Calculated properties

We ran rev-vdW-DF2 on substitutional Si at the Ru site 4.3 Å below the Al-terminated RuAl(100) surface and found that its height of Si above the clean surface's top atoms is -4.33 Å, its displacement of Si from the lattice site is 0.02 Å, its distance from Si to the nearest Al is 2.69 Å, its distance from Si to the nearest Ru is 2.85 Å, its Bader charge of Si is -0.76 e and its largest displacement of a host atom is 0.17 Å.
We ran rev-vdW-DF2 on Ru(10-11) with one Ru atom 2.3 Å below the surface replaced by Si and found that its height of Si above the clean surface's top atoms is -2.28 Å, its displacement of Si from the lattice site is 0.02 Å, its distance from Si to the nearest Ru is 2.53 Å, its Bader charge of Si is 0.53 e and its largest displacement of a host atom is 0.04 Å.
When one Si atom in Rh(100) (substitutional site, top surface layer) is calculated with rev-vdW-DF2, the height of Si above the clean surface's top atoms is -0.16 Å, the displacement of Si from the lattice site is 0.16 Å, the distance from Si to the nearest Rh is 2.54 Å, the Bader charge of Si is 0.54 e and the largest displacement of a host atom is 0.05 Å.
We ran rev-vdW-DF2 on one Si atom in Mo(110) (substitutional site, top surface layer) and found that its height of Si above the clean surface's top atoms is 0.03 Å, its displacement of Si from the lattice site is 0.03 Å, its distance from Si to the nearest Mo is 2.71 Å, its Bader charge of Si is -0.48 e and its largest displacement of a host atom is 0.04 Å.